## monoclinic La5Mo2O12 (C2, no. 5)
r2SCAN+U results
density: 6.07 g/cm³
energy above competing phases: -3 meV/atom